When a free-standing 2D crystal of SnWS4 in C2/m (1L) is calculated with rev-vdW-DF2, the N(E) within ~0.2 eV of E_F is 0.334 states/eV per atom.
When a (101)-oriented surface of AlHf4P in P4/mcc (6.1 Å slab) is calculated with r2SCAN, the N(E) within ~0.2 eV of E_F is 0.875 states/eV per atom.
We ran r2SCAN on a (010)-oriented surface of PdTeSe in P21/m (9.8 Å slab) and found that its N(E) within ~0.2 eV of E_F is 0.335 states/eV per atom.
When the (101) surface of ZrTiPd in P4/mmm (12.2 Å film) is calculated with r2SCAN+D3(BJ)-ATM, the N(E) within ~0.2 eV of E_F is 0.898 states/eV per atom.
We ran r2SCAN on a (010)-oriented surface of Ag4Au3 in Immm (4.1 Å slab) (remark: doubtful) and found that its N(E) within ~0.2 eV of E_F is 0.303 states/eV per atom.
When a (0001)-oriented surface of Ga8InZn6 in R-3 (9.4 Å slab) is calculated with PBEsol, the N(E) within ~0.2 eV of E_F is 0.398 states/eV per atom.
When a (110)-oriented surface of Co2TiSi in Fm-3m (8.0 Å slab) is calculated with LDA, the N(E) within ~0.2 eV of E_F is 0.880 states/eV per atom and the largest single-site spin moment (m_max) is 0.000 μ_B.
We ran LDA on GaIrFeTi in F-43m and found that its N(E) within ~0.2 eV of E_F is 0.188 states/eV per atom and its mean Fermi velocity ⟨v_F⟩ is 2.176 10⁵ m/s.
When a (110)-oriented surface of GaZn2Sc3 in P4/mmm (9.3 Å slab) is calculated with PBEsol, the N(E) within ~0.2 eV of E_F is 1.109 states/eV per atom.
When a (001)-oriented surface of orthorhombic AlPdY (15.3 Å slab) is calculated with r2SCAN+D3(BJ)-ATM, the N(E) within ~0.2 eV of E_F is 0.574 states/eV per atom.
We ran r2SCAN on a (001)-oriented surface of In4IrLa in Pmma (22.3 Å slab) and found that its N(E) within ~0.2 eV of E_F is 0.294 states/eV per atom.
When a (100)-oriented surface of Al2InZn2 in I4/mmm (5.9 Å slab) is calculated with BEEF-vdW, the N(E) within ~0.2 eV of E_F is 0.476 states/eV per atom.
We ran r2SCAN+SOC on a (110)-oriented surface of GaAgSc2 in P4/mmm (9.3 Å slab) and found that its N(E) within ~0.2 eV of E_F is 0.803 states/eV per atom.
When a (110)-oriented surface of AuV8 in I4/mmm (18.8 Å slab) is calculated with PBEsol, the N(E) within ~0.2 eV of E_F is 1.227 states/eV per atom.
We ran HSE06 on a (100)-oriented surface of PtLaMg in P4/nmm (8.4 Å slab) and found that its N(E) within ~0.2 eV of E_F is 0.462 states/eV per atom.
When the (100) surface of MgNiP in P4/nmm (11.3 Å film) is calculated with r2SCAN+rVV10, the N(E) within ~0.2 eV of E_F is 0.574 states/eV per atom.
When the (010) surface of Cu2NiO3 in Pmmn (4.7 Å film) is calculated with HSE06 (remark: not the ground state), the N(E) within ~0.2 eV of E_F is 0.194 states/eV per atom and the spin polarisation of the electronic states near the Fermi level is 10.19 %.
We ran r2SCAN on the (10-10) surface of Sc3RhNi2Sn3 in P-62m (6.3 Å film) and found that its N(E) within ~0.2 eV of E_F is 0.666 states/eV per atom.
We ran PBEsol on Ta3WMo in C2/m and found that its N(E) within ~0.2 eV of E_F is 0.764 states/eV per atom.
When a (100)-oriented surface of Ga2IrTi5 in I4/mmm (11.3 Å slab) is calculated with PBEsol, the N(E) within ~0.2 eV of E_F is 1.066 states/eV per atom.
When a (110)-cut slab of Cd2Sr (~11 Å thick) is calculated with WC, the N(E) within ~0.2 eV of E_F is 0.744 states/eV per atom.
We ran HSE06 on a (11-20)-oriented surface of BiCdSb in P3m1 (8.5 Å slab) and found that its N(E) within ~0.2 eV of E_F is 0.133 states/eV per atom.
When a (10-10)-cut slab of SnFe3 (approximately 9 Å thick, with Pb on the outermost Sn sites) is calculated with PBEsol, the N(E) within ~0.2 eV of E_F is 0.761 states/eV per atom, the spin polarisation of the electronic states near the Fermi level is -9.85 % and the largest single-site spin moment (m_max) is 2.422 μ_B.
We ran PBEsol on a (11-20)-oriented surface of Zn2IrSr in R-3m (10.7 Å slab) and found that its N(E) within ~0.2 eV of E_F is 0.572 states/eV per atom.
When a (11-20)-oriented surface of Ti5Mg in P-6m2 (7.3 Å slab) is calculated with PBEsol, the N(E) within ~0.2 eV of E_F is 1.259 states/eV per atom.
When a (110)-oriented surface of SnCoRhTi in F-43m (6.5 Å slab) is calculated with PBEsol (remark: not the ground state), the N(E) within ~0.2 eV of E_F is 0.622 states/eV per atom and the spin polarisation of the electronic states near the Fermi level is -2.45 %.
We ran r2SCAN on a (11-20)-oriented surface of ZnCuPt2Sc4 in R-3m (11.5 Å slab) and found that its N(E) within ~0.2 eV of E_F is 0.675 states/eV per atom.
We ran v2-sregTM on In3Pt2Ca3 in P-62m and found that its N(E) within ~0.2 eV of E_F is 0.556 states/eV per atom.
When a (100)-oriented surface of Ag3BaSb2 in C2/m (7.9 Å slab) is calculated with PBEsol, the N(E) within ~0.2 eV of E_F is 0.225 states/eV per atom.
We ran r2SCAN+SOC on a (010)-oriented surface of InPdPt in C2/m (8.2 Å slab) and found that its N(E) within ~0.2 eV of E_F is 0.455 states/eV per atom.
We ran LDA on a (100)-oriented surface of Cr2Sr3O8 in C2 (4.3 Å slab) and found that its N(E) within ~0.2 eV of E_F is 0.653 states/eV per atom, its spin polarisation of the electronic states near the Fermi level is 99.99 % and its largest single-site spin moment (m_max) is 0.810 μ_B.
We ran PBEsol on a (100)-oriented surface of copper bismuth oxide in I4/mmm (9.8 Å slab) and found that its N(E) within ~0.2 eV of E_F is 0.316 states/eV per atom.